DFT results

r2SCAN shifted to the HSE06 gap gives monoclinic B2Na2O6Ti in C2/m, monoclinic a direct absorption edge (α = 1 μm⁻¹) of 4.54 eV, a calculated absorption onset energy minus bandgap of 0.43 eV, a direct absorption edge (α = 10 μm⁻¹) of 4.71 eV, an optical absorption coefficient for vertical transitions at a wavelength of 589 nm of 0.00 per μm and an ideal PCE at 0.5 μm absorber thickness (direct transitions only) of 0.0 %.

r2SCAN shifted to the HSE06 gap + spin-orbit coupling gives orthorhombic Cl4K2Pb in Pbam, orthorhombic a direct absorption edge (α = 1 μm⁻¹) of 4.15 eV, a calculated absorption onset energy minus bandgap of 0.39 eV, a direct absorption edge (α = 10 μm⁻¹) of 4.35 eV, an optical absorption coefficient for vertical transitions at a wavelength of 589 nm of 0.00 per μm and an ideal PCE at 0.5 μm absorber thickness (direct transitions only) of 0.0 %.

r2SCAN+rVV10 shifted to the HSE06 gap predicts that triclinic C14H12N6S2 in P-1, triclinic has a direct absorption edge (α = 1 μm⁻¹) of 3.24 eV, a calculated absorption onset energy minus bandgap of 0.02 eV, a direct absorption edge (α = 10 μm⁻¹) of 3.24 eV, an optical absorption coefficient for vertical transitions at a wavelength of 589 nm of 0.00 per μm and an ideal PCE at 0.5 μm absorber thickness (direct transitions only) of 2.0 %.

r2SCAN shifted to the HSE06 gap gives orthorhombic B2BaGa2O7 in Cmcm, orthorhombic a direct absorption edge (α = 1 μm⁻¹) of 6.14 eV, a calculated absorption onset energy minus bandgap of 0.11 eV, a direct absorption edge (α = 10 μm⁻¹) of 7.02 eV, an optical absorption coefficient for vertical transitions at a wavelength of 589 nm of 0.00 per μm and an ideal PCE at 0.5 μm absorber thickness (direct transitions only) of 0.0 %.

r2SCAN shifted to the HSE06 gap gives orthorhombic AgF5Ti in Immm, orthorhombic a direct absorption edge (α = 1 μm⁻¹) of 3.48 eV, a calculated absorption onset energy minus bandgap of 0.11 eV, a direct absorption edge (α = 10 μm⁻¹) of 3.57 eV, an optical absorption coefficient for vertical transitions at a wavelength of 589 nm of 0.00 per μm and an ideal PCE at 0.5 μm absorber thickness (direct transitions only) of 1.3 %.

r2SCAN shifted to the HSE06 gap gives rhombohedral Ca2ClN in R-3m, rhombohedral a direct absorption edge (α = 1 μm⁻¹) of 3.52 eV, a calculated absorption onset energy minus bandgap of 0.02 eV, a direct absorption edge (α = 10 μm⁻¹) of 3.97 eV, an optical absorption coefficient for vertical transitions at a wavelength of 589 nm of 0.00 per μm and an ideal PCE at 0.5 μm absorber thickness (direct transitions only) of 1.1 %.

r2SCAN+rVV10 shifted to the HSE06 gap gives IF7 in Aea2 a direct absorption edge (α = 1 μm⁻¹) of 4.86 eV, a calculated absorption onset energy minus bandgap of 0.61 eV, a direct absorption edge (α = 10 μm⁻¹) of 5.58 eV, an optical absorption coefficient for vertical transitions at a wavelength of 589 nm of 0.00 per μm and an ideal PCE at 0.5 μm absorber thickness (direct transitions only) of 0.0 %.

r2SCAN shifted to the HSE06 gap predicts that Na2Zn3Cl8 in R-3m has a direct absorption edge (α = 1 μm⁻¹) of 5.76 eV, a calculated absorption onset energy minus bandgap of 0.25 eV, a direct absorption edge (α = 10 μm⁻¹) of 6.40 eV, an optical absorption coefficient for vertical transitions at a wavelength of 589 nm of 0.00 per μm and an ideal PCE at 0.5 μm absorber thickness (direct transitions only) of 0.0 %.

r2SCAN+rVV10 shifted to the HSE06 gap gives monoclinic Br3Cl2FK6 in C2/m, monoclinic a direct absorption edge (α = 1 μm⁻¹) of 5.72 eV, a calculated absorption onset energy minus bandgap of 0.04 eV, a direct absorption edge (α = 10 μm⁻¹) of 7.09 eV, an optical absorption coefficient for vertical transitions at a wavelength of 589 nm of 0.00 per μm and an ideal PCE at 0.5 μm absorber thickness (direct transitions only) of 0.0 %.

r2SCAN+rVV10 shifted to the HSE06 gap gives C10H15N3O8 in P1 a direct absorption edge (α = 1 μm⁻¹) of 5.77 eV, a calculated absorption onset energy minus bandgap of 0.01 eV, a direct absorption edge (α = 10 μm⁻¹) of 5.85 eV, an optical absorption coefficient for vertical transitions at a wavelength of 589 nm of 0.00 per μm and an ideal PCE at 0.5 μm absorber thickness (direct transitions only) of 0.0 %.

r2SCAN+rVV10 shifted to the HSE06 gap gives monoclinic C7H7ClO2S in P21/c, monoclinic a direct absorption edge (α = 1 μm⁻¹) of 4.82 eV, a calculated absorption onset energy minus bandgap of 0.01 eV, a direct absorption edge (α = 10 μm⁻¹) of 4.84 eV, an optical absorption coefficient for vertical transitions at a wavelength of 589 nm of 0.00 per μm and an ideal PCE at 0.5 μm absorber thickness (direct transitions only) of 0.0 %.

r2SCAN+U shifted to the HSE06 gap gives monoclinic Cl6KU in C2, monoclinic a direct absorption edge (α = 1 μm⁻¹) of 4.16 eV, a calculated absorption onset energy minus bandgap of 0.35 eV, a direct absorption edge (α = 10 μm⁻¹) of 4.22 eV, an optical absorption coefficient for vertical transitions at a wavelength of 589 nm of 0.00 per μm and an ideal PCE at 0.5 μm absorber thickness (direct transitions only) of 0.0 %.

r2SCAN+U shifted to the HSE06 gap predicts that triclinic CaCrO7P2 in P-1, triclinic has a direct absorption edge (α = 1 μm⁻¹) of 4.32 eV, a calculated absorption onset energy minus bandgap of 0.20 eV, a direct absorption edge (α = 10 μm⁻¹) of 7.25 eV, an optical absorption coefficient for vertical transitions at a wavelength of 589 nm of 0.00 per μm and an ideal PCE at 0.5 μm absorber thickness (direct transitions only) of 0.0 %.

r2SCAN shifted to the HSE06 gap + spin-orbit coupling predicts that rhombohedral CaCl6Li2Pb in R3, rhombohedral has a direct absorption edge (α = 1 μm⁻¹) of 4.50 eV, a calculated absorption onset energy minus bandgap of 0.00 eV, a direct absorption edge (α = 10 μm⁻¹) of 4.56 eV, an optical absorption coefficient for vertical transitions at a wavelength of 589 nm of 0.00 per μm and an ideal PCE at 0.5 μm absorber thickness (direct transitions only) of 0.0 %.

r2SCAN+rVV10 shifted to the HSE06 gap gives InIBr2 in P-1 a direct absorption edge (α = 1 μm⁻¹) of 3.26 eV, a calculated absorption onset energy minus bandgap of 0.38 eV, a direct absorption edge (α = 10 μm⁻¹) of 3.64 eV, an optical absorption coefficient for vertical transitions at a wavelength of 589 nm of 0.00 per μm and an ideal PCE at 0.5 μm absorber thickness (direct transitions only) of 2.3 %.

r2SCAN shifted to the HSE06 gap predicts that SrHfN2 in I-42d has a direct absorption edge (α = 1 μm⁻¹) of 3.78 eV, a calculated absorption onset energy minus bandgap of 0.57 eV, a direct absorption edge (α = 10 μm⁻¹) of 4.06 eV, an optical absorption coefficient for vertical transitions at a wavelength of 589 nm of 0.00 per μm and an ideal PCE at 0.5 μm absorber thickness (direct transitions only) of 0.4 %.

r2SCAN+rVV10 shifted to the HSE06 gap predicts that triclinic C5H7N11O6 in P-1, triclinic has a direct absorption edge (α = 1 μm⁻¹) of 3.12 eV, a calculated absorption onset energy minus bandgap of 0.18 eV, a direct absorption edge (α = 10 μm⁻¹) of 4.51 eV, an optical absorption coefficient for vertical transitions at a wavelength of 589 nm of 0.00 per μm and an ideal PCE at 0.5 μm absorber thickness (direct transitions only) of 3.0 %.

r2SCAN+U shifted to the HSE06 gap gives monoclinic Li2Na2NiO6Te in C2, monoclinic a direct absorption edge (α = 1 μm⁻¹) of 5.05 eV, a calculated absorption onset energy minus bandgap of 0.84 eV, a direct absorption edge (α = 10 μm⁻¹) of 5.55 eV, an optical absorption coefficient for vertical transitions at a wavelength of 589 nm of 0.00 per μm and an ideal PCE at 0.5 μm absorber thickness (direct transitions only) of 0.0 %.

r2SCAN shifted to the HSE06 gap predicts that tetragonal BCu2GaS4 in I-4, tetragonal has a direct absorption edge (α = 1 μm⁻¹) of 3.20 eV, a calculated absorption onset energy minus bandgap of 0.12 eV, a direct absorption edge (α = 10 μm⁻¹) of 3.61 eV, an optical absorption coefficient for vertical transitions at a wavelength of 589 nm of 0.00 per μm and an ideal PCE at 0.5 μm absorber thickness (direct transitions only) of 3.0 %.

r2SCAN shifted to the HSE06 gap + spin-orbit coupling predicts that RbPb2F5 in Immm has a direct absorption edge (α = 1 μm⁻¹) of 4.98 eV, a calculated absorption onset energy minus bandgap of 0.14 eV, a direct absorption edge (α = 10 μm⁻¹) of 5.05 eV, an optical absorption coefficient for vertical transitions at a wavelength of 589 nm of 0.00 per μm and an ideal PCE at 0.5 μm absorber thickness (direct transitions only) of 0.0 %.

r2SCAN shifted to the HSE06 gap predicts that orthorhombic MoN4Zn3 in Pmn21, orthorhombic has a direct absorption edge (α = 1 μm⁻¹) of 3.66 eV, a calculated absorption onset energy minus bandgap of 0.37 eV, a direct absorption edge (α = 10 μm⁻¹) of 3.73 eV, an optical absorption coefficient for vertical transitions at a wavelength of 589 nm of 0.00 per μm and an ideal PCE at 0.5 μm absorber thickness (direct transitions only) of 0.6 %.

r2SCAN+U shifted to the HSE06 gap predicts that CsFe3(SeO3)2F6 in P-3m1 has a direct absorption edge (α = 1 μm⁻¹) of 3.84 eV, a calculated absorption onset energy minus bandgap of 0.11 eV, a direct absorption edge (α = 10 μm⁻¹) of 3.99 eV, an optical absorption coefficient for vertical transitions at a wavelength of 589 nm of 0.00 per μm and an ideal PCE at 0.5 μm absorber thickness (direct transitions only) of 0.2 %.

r2SCAN+rVV10 shifted to the HSE06 gap predicts that monoclinic AlBr5Ge in Cc, monoclinic has a direct absorption edge (α = 1 μm⁻¹) of 3.68 eV, a calculated absorption onset energy minus bandgap of 0.06 eV, a direct absorption edge (α = 10 μm⁻¹) of 4.03 eV, an optical absorption coefficient for vertical transitions at a wavelength of 589 nm of 0.00 per μm and an ideal PCE at 0.5 μm absorber thickness (direct transitions only) of 0.6 %.

r2SCAN+rVV10 shifted to the HSE06 gap gives monoclinic C8H11ClCoN3O5P in C2/m, monoclinic a direct absorption edge (α = 1 μm⁻¹) of 4.11 eV, a calculated absorption onset energy minus bandgap of 0.44 eV, a direct absorption edge (α = 10 μm⁻¹) of 5.89 eV, an optical absorption coefficient for vertical transitions at a wavelength of 589 nm of 0.00 per μm and an ideal PCE at 0.5 μm absorber thickness (direct transitions only) of 0.1 %.